Computed values

Formula & Case & Functional & Remark & log10(R_Cu(111)/R_SiOCH) for uptake at 150 °C & log10(R_Cu(111)/R_SiOCH) for uptake at 250 °C & log10(R_Cu(111)/R_SiOCH) for uptake at 350 °C \\
\hline
bare Cu(111) versus methylated amorphous SiO2 (a model of SiOCH), with 2.8 Si-CH3 and 1.4 OH per nm² & initial uptake of RuO4 after the inhibitor 1-hexyne (100 Pa; a layer with a one-molecule gap in each cell wherever it stays), precursor pressure at the surface 10 Pa & transition-state theory on optB88-vdW//r2SCAN+rVV10 (no better than guessing on published processes) & r2SCAN+rVV10 missed its lab check on sticking probabilities; first steps on ideal surfaces, not a film's selectivity; one patch of a glass that a learned potential made; the slab may have a lower form; this approach missed its lab check on selectivity; uptake on Cu(111) may be too high; uptake on SiOCH may be too low & 12.0 & 10.5 & 9.5 \\